Simulation summary

r²SCAN+rVV10 run on PbPdTi [F-43m], lead-site aluminum, 1 of 8 replaced (remark: doubtful) finished: net spin moment of the cell = 0.000 μB, largest spin moment on one atom = 0.000 μB
MGGAC run on W2MoCrN4 [P-6m2], neutral N vacancy (next to 3 Cr and 3 W), 32-atom cell finished: density of states within about 0.4 eV of the Fermi level = 0.444 states/eV per atom
LDA+U run on VRb2F2Br4 [I4/mmm] finished: largest spin moment on one atom = 1.042 μB
rVV10 run on ordered SnS1.25Se0.25Te0.5 [Pm], sulfur-site arsenic (site 5 of 5), 1 of 10 replaced finished: substitution energy = 0.89 eV
HSE06 hybrid DFT run on ordered Mg0.5Hg4.5BeS3Te3 [Cm] (remark: doubtful: the k-mesh, or the interpolation on it, may be too coarse) finished: calculated band gap = 0.18 eV
EAM (force field) run on Ag5Pd4 [I4/mmm] finished: lowest optical phonon at the zone centre (negative if imaginary) = 93.02 cm⁻¹
r2SCAN meta-GGA run on Y2RhNiAl [Imm2], (100) surface, 8.2 Å film finished: surface energy = 1.49 J/m²
vdW-DF-cx run on (001) Ag3Au2 surface [C2/m], d_slab = 9.1 Å (remark: doubtful: it includes the strain energy of another functional's geometry) finished: surface energy = 1.51 J/m²
EV93 run on TaAu3Se2S2 [Cmm2] finished: mean electronic relative permittivity = 6.750, long-wavelength refractive index (mean over directions) = 2.598
r2SCAN meta-GGA run on Ti4N3 [Cmmm] finished: density of states within about 0.4 eV of the Fermi level = 0.480 states/eV per atom
HSE06 hybrid DFT run on ZnPdLaGe2 [I-4m2] finished: density of states within about 0.2 eV of the Fermi level = 0.204 states/eV per atom
HSE06 hybrid DFT run on HfTi4C5 [C2/m], (100) surface, 8.9 Å film finished: work function = 4.01 eV
DFT (PBEsol) run on Al3Ag4 [R3] finished: volume = 16.1 Å³ per atom
PBEsol+DMFT run on CoPb2TeO6 [C2/m], cobalt-site nickel, 1 of 4 replaced finished: largest lasting moment of a d shell in the paramagnet = 2.858 μB, largest instantaneous moment of a d shell = 2.886 μB
HISS run on GeAsSe [C2/m] finished: calculated band gap = 1.41 eV
r2SCAN meta-GGA run on Ga4MoVZr [I-4m2] finished: density = 7.832 g/cm³, mean distance to the nearest neighbour = 2.595 Å, lattice constant a = 6.473 Å, lattice constant c = 5.232 Å, mean distance from V to its 10 nearest neighbours = 2.669 Å, mean distance from Mo to its 10 nearest neighbours = 2.669 Å
r2SCAN meta-GGA run on Cu2O3 (dicopper trioxide) [Fdd2] finished: formation energy = -0.55 eV per atom
DFT (PBEsol) run on InCo4Mn [F-43m], neutral vacancy on the indium sublattice, cell size N_atoms = 24 finished: density of states within about 0.4 eV of the Fermi level = 1.149 states/eV per atom, spin polarisation near the Fermi level = -52.21 %, largest spin moment on one atom = 3.410 μB
r2SCAN meta-GGA run on AuPdLa2Mg4 [Amm2], gold-site nickel, 1 of 4 replaced finished: density of states within about 0.4 eV of the Fermi level = 0.563 states/eV per atom
HSE06 hybrid DFT run on (010) Mo4W3Ta surface [Immm], d_slab = 4.5 Å (remark: doubtful: it includes the strain energy of another functional's geometry) finished: surface energy = 3.27 J/m²
DFT (PBEsol) run on AuAg3K4C8 [Fmmm] finished: energy of mixing from KAgC2 and KAuC2 in the P42/mmc structure = -0.396 meV/atom
HSE06 hybrid DFT run on GaCrInF6 [C2] finished: calculated widest gap near the Fermi level = 3.585 eV, calculated gap between filled and empty levels = 3.585 eV, largest spin moment on one atom = 3.362 μB
mBEEF run on ordered TiIrSi0.5Ge0.5 [P-6m2] finished: volume = 14.3 Å³ per atom
r2SCAN meta-GGA run on (100) ZnBeGe2As4 surface [I-42m], d_slab = 11.1 Å finished: surface energy = 1.04 J/m²
MS0 run on (010) GeSi5 surface [Pmn2_1], 11.6 Å thick hydrogen-passivated film finished: electron affinity = 3.49 eV
rev-vdW-DF2 run on Rh5PtNb2 [P4/mmm], long dopant–dopant distance (remark: doubtful: the average over energy may be far from the value at the Fermi level itself, and can even change the other way) finished: density of states within about 0.4 eV of the Fermi level = 0.602 states/eV per atom
DFT (PBEsol) run on YCuZn [P-62m], (10-10) surface, 12.2 Å film (remark: doubtful) finished: density of states within about 0.2 eV of the Fermi level = 0.913 states/eV per atom
SevenNet-0 (machine-learned potential) run on TiHf4CN4 [I4/m], neutral vacancy on the hafnium sublattice, 30-atom supercell, referenced to the pure elements finished: formation energy = 3.20 eV
PBEsol+DMFT run on InNi3 [P6_3/mmc] finished: largest lasting moment of a d shell in the paramagnet = 0.179 μB, largest instantaneous moment of a d shell = 1.003 μB, mass enhancement of the quasiparticles = 1.868
r2SCAN meta-GGA run on Pt2Si3 [P6_3/mmc], platinum-site cadmium, 1 of 12 replaced finished: density of states within about 0.4 eV of the Fermi level = 0.262 states/eV per atom
DFT (PBEsol) run on B4CO4, thin (110)-oriented layer, approximately 12 Å thick, indexed in the unit cell of the ordered structure finished: electron affinity = 2.99 eV
r²SCAN+SOC run on ordered Sr0.5Ca0.5Bi3 [P4/mmm], neutral vacancy on the calcium sublattice, 32-atom supercell, referenced to the pure elements (remark: doubtful) finished: formation energy = 2.06 eV